Computed values

When a Pd_Al center in w-AlN (in the q = -3 charge state) is calculated with r2SCAN (remark: such values missed their lab check, which had only other elements), the Al 2p initial-state CLS (binding-energy scale, perfect-crystal reference) of one atom at a distance of 2.6 Å from the defect centre is -1.50 eV, the initial-state ΔE_B(Al 2p) w.r.t. perfect crystal (avg. of 2 atoms at r = 2.9 Å from defect center, lower-valued of 2 site types at this r) is -1.64 eV, the aluminum 2p initial-state chemical shift in binding energy, referenced to the perfect lattice and averaged over the 2 atoms in the higher-valued of 2 distinct sets lying 2.9 Å from the centre of the defect is -1.45 eV, the initial-state E_B(defective) − E_B(pristine) for Al 2p, averaged over 2 atoms 3.1 Å from the defect center is -1.61 eV and the initial-state E_B(defective) − E_B(pristine) for Al 2p, averaged over 3 atoms 3.3 Å from the defect center is -1.60 eV.